First-principles data

| Crystal | Symmetry | System | Functional | Remark | Result |
|---|---|---|---|---|---|
| V2H (vanadium hydride) | C222 | - | r2SCAN meta-GGA | - | dimensionless electron–phonon coupling λel-ph 0.490; mean free path of electrons at 300 K 5.257 nm |
| V3GaO6 (vanadium gallium oxide) | R3 | - | r2SCAN meta-GGA | - | formation energy -2.47 eV atom⁻¹ |
| ScInS3 | P21/m | on the lattice of ScInSe3 | DFT (PBEsol) | without LO-TO splitting | highest Γ-point phonon frequency 339 cm-1 |
| intermetallic Zr4AgGa | I422 | [100] axis strained uniaxially by -0.8% | HSE06 hybrid DFT | - | computed band gap 0.00 eV |